First-principles data

1. potassium tetrafluoropalladate(II) (K2PdF4) (space group P4/mmm), neutral V_K, pure-element reservoirs, 28-atom supercell: r2SCAN+D3(BJ) (remark: doubtful: it includes the strain energy of another functional's geometry) formation energy 4.97 eV
2. Au2 Cu2 In5 Ni6 (space group P3m1), Pt_Ni (site 2 of 6), 1/18 substitution: HSE06 hybrid DFT (remark: doubtful: it includes the strain energy of another functional's geometry) substitution energy -1.07 eV
3. Au1 Ca1 Ge1 La1 (space group F-43m), neutral Ge_i, 32-site supercell: r2SCAN meta-GGA density of states within about 0.4 eV of the Fermi level 0.329 states/eV per atom
4. Ge1 Nb1 O6 Sc1 (space group P4_2nm), neutral Ge_Nb, 36-site supercell: DFT (PBEsol) (remark: doubtful) net spin moment of the cell 0.105 μB, largest spin moment on one atom 0.020 μB
5. sodium peroxide (NaO) (space group Cmce), (110)-oriented surface, 6.4 Å thin film: r2SCAN+D3(BJ)-ATM surface energy 0.76 J/m²
6. Pb5SSe2Te2 (space group C2/m), (010) surface, 8.8 Å film: HSEsol calculated smallest direct gap 1.638 eV
7. Pb3 Se1 Te2 (space group Pmmn), (010)-oriented surface, 12.7 Å thin film: HSE06 hybrid DFT surface energy 0.12 J/m²
8. Au4 Ti1 (space group C2/m), Bi_Ti, 1/6 substitution: r2SCAN meta-GGA substitution energy 2.46 eV
9. GdNiGa4 (space group P21/m), Hf substituting for Gd, 1 in 4: DFT (PBEsol) density of states within about 0.4 eV of the Fermi level 0.388 states/eV per atom, spin polarisation near the Fermi level -18.99 %, net spin moment of the cell 20.96 μB, largest spin moment on one atom 6.903 μB
10. Fe1 Ru17 Sc12 Sn6 (space group P-31m): HISS density of states within about 0.4 eV of the Fermi level 0.370 states/eV per atom, spin polarisation near the Fermi level -2.39 %, largest spin moment on one atom 3.234 μB
11. Cr4 Ir1 Mo1 (space group F-43m), neutral Ir_Cr, pure-element reservoirs, 24-atom supercell: PET-OMat-S (machine-learned potential) formation energy -0.11 eV
12. Al2TeSe4 (space group I4/m): r2SCAN+D3(BJ) formation energy -0.72 eV per atom
13. Sn2TeS6 (space group P-31m), sheet, 1 layer: HSE06+D3 calculated smallest direct gap 2.431 eV
14. V6IrAu (space group Pm-3), neutral B interstitial, 32-atom cell, from the pure elements: rev-vdW-DF2 (remark: doubtful: it includes the strain energy of another functional's geometry) formation energy 1.71 eV
15. Cu2 Fe2 La3 Si4 (space group Immm), neutral B_i, 33-site supercell: HSE06 hybrid DFT density of states within about 0.4 eV of the Fermi level 0.448 states/eV per atom
16. Mn1 Sn2 Te4 (space group C2/m), (100)-oriented surface, 13.5 Å thin film: r2SCAN meta-GGA net magnetic moment 0.58 μB per atom
17. Ag1 F6 Fr2 Ga1 (space group Fm-3m), Cd_Ga, 1/4 substitution: HSE06 hybrid DFT (remark: doubtful: it includes the strain energy of another functional's geometry) substitution energy 4.08 eV
18. Al2 Cu3 Ni1 (space group P3m1), Zn_Al (site 1 of 4), 25% Zn substitution: r2SCAN+rVV10 (remark: doubtful: the cells may be in different spin or electronic states, so their differences needn't come from the stated change) density of states within about 0.4 eV of the Fermi level 0.465 states/eV per atom, net spin moment of the cell 0.358 μB
19. infinite-layer SrCuO2, Si_Cu, 12.5% Si substitution: r2SCAN+SOC density of states within about 0.4 eV of the Fermi level 0.245 states/eV per atom
20. In2Al3PAs4 (space group Cm), (010) surface, 6.1 Å film: r2SCAN meta-GGA electron affinity 4.71 eV
21. Y2Pt3ZnGa4 (space group C222), Cu substituting for Pt (4-fold site), 1 in 9: r2SCAN+rVV10 substitution energy 1.38 eV
22. YScAlInN4 (space group P2/m): DD-RSH-CAM calculated widest gap near the Fermi level 2.778 eV, calculated gap between filled and empty levels 2.778 eV
23. TiWMn4 (space group F-43m), Mg substituting for Ti, 1 in 4: r2SCAN+rVV10 substitution energy 1.54 eV
24. Hf1 N4 Nb1 Zr2 (space group P4/mmm), Bi_Zr, 1/8 substitution: AM05 (remark: doubtful: it includes the strain energy of another functional's geometry) substitution energy 7.89 eV
25. Ag1 Br6 Na2 Sb1 (space group R3), S_Br (site 1 of 2), 1/24 substitution: DFT-LDA (remark: doubtful: it includes the strain energy of another functional's geometry) substitution energy 1.78 eV
26. Bi1 Cl6 Cs1 Pb1 (space group P312), (11-20)-oriented surface, 14.6 Å thin film: HSE06 hybrid DFT electron affinity 3.04 eV
27. Ba1 Eu2 Ni1 O5 (space group Immm), (100)-oriented surface, 7.5 Å thin film: MACE-MPA-0 (machine-learned potential) surface energy 1.09 J/m²
28. Bi2 Ca1 In2 (space group P6_3/mmc): r2SCAN meta-GGA volume 34.4 Å³ per atom
29. Al6 Mo1 Zr1 (space group P4/mmm), Hf_Zr, 1/4 substitution: HSE06 hybrid DFT substitution energy 0.39 eV
30. Mg1 Pd7 Te2 (space group I4/mmm), neutral V_Pd (8-fold site), pure-element reservoirs, 30-atom supercell: r2SCAN meta-GGA formation energy 0.35 eV
31. Mg3ZnO4 (space group P4/nmm), (100) surface, 7.5 Å film: PBEsol+D3(BJ) (remark: doubtful: it includes the strain energy of another functional's geometry) surface energy 2.89 J/m²
32. Co1 Ni2, (001) film, thickness of about 10 Å, with substitution of the outermost Ni by Ru: DFT (PBEsol) mean distance to the nearest neighbour 2.435 Å, height between the outermost atoms 8.958 Å, distance from a replaced site to the nearest atom of the rest of the film 2.462 Å